First-principles data

SnCdLiNaTe4 (#82) by rVV10 (remark: doubtful: the cell and its end members may not have kept one structure) => energy of mixing from Na2CdSnTe4 and Li2CdSnTe4 in the I-4 structure -2.079 meV/atom